DFT results

Calculations on GeSiO4 (Cmmm) (on the lattice of HfSiO4) with GW (G0W0@PBEsol) yield a computed smallest direct gap of 2.367 eV.

With GW (G0W0@PBE), we obtain for orthorhombic TiSi2O6 (#21) a computed smallest direct gap of 7.237 eV.